| Formula | Space group | Functional | Imaginary refractive index k of the film at 532 nm | Refractive index n of the film at 532 nm |
|---|---|---|---|---|
| Al₃BS₂ | P6₃/mmc, hexagonal | r²SCAN with the gap of HSE06, with independent particles | 0.01 | 2.61 |
| Ba2MgTe3 | Pnma | r²SCAN with the gap of HSE06, with independent particles | 0.00 | 2.65 |
| TiHf₂O₆ | P4₂/mnm, tetragonal | r²SCAN with the gap of HSE06, with independent particles | 0.00 | 2.21 |
| TiSrLi₂Se₄ | I4̄2m, tetragonal | r²SCAN with the gap of HSE06, with independent particles | 0.00 | 2.72 |
| zinc blende LuN | - | r²SCAN with the gap of HSE06, with independent particles | 0.00 | 2.52 |
| TaTiLa₂O₃N₃ | Pc, monoclinic | r²SCAN with the gap of HSE06, with independent particles | 0.00 | 3.03 |
| brookite (TiO₂) | - | r²SCAN with the gap of HSE06, with independent particles | 0.00 | 2.48 |
| Ti₃HfBa₄O₁₂ | I4mm, tetragonal | r²SCAN with the gap of HSE06, with independent particles | 0.00 | 2.26 |